Calculated properties

formula, case, theory, remark, gain of s electrons in the atom's sphere (relative to the same atom without the defect)
glassy InGaZnO4, "In atom (with a share of the trapped electrons; neighbours O at 2.09, 2.18, 2.28 and 2.44 Å; nearest metal Zn at 2.54 Å; 4.86 Å from the defect) at an O vacancy holding one H (charge -1; as H on metal; the missing O was bonded to 1 Ga and 3 Zn; nearest metals Zn at 1.8 Å, Zn at 1.9 Å, Zn at 2.0 Å, Ga at 3.0 Å and In at 3.3 Å)", DFT (r2SCAN), "a learned potential made the glass; it may ionize in a larger cell; metals trap two of the electrons, and in HSE06 such forms are almost never as stable as charge +1", 0.20
amorphous InGaZnO_x (In/Ga/Zn molar ratio 2/1/1), "In atom (with a share of the trapped electrons; neighbours O at 2.09, 2.26 and 2.32 Å; nearest metal Zn at 2.60 Å; 3.84 Å from the defect) at interstitial H (charge -1; as a hydroxyl; nearest metals Ga at 2.4 Å, Zn at 2.5 Å, In at 2.6 Å, Zn at 2.7 Å and Ga at 3.1 Å)", DFT (r2SCAN), "a learned potential made the glass; metals trap two of the electrons, and in HSE06 such forms are almost never as stable as charge +1; includes a lasting rearrangement of the glass", 0.18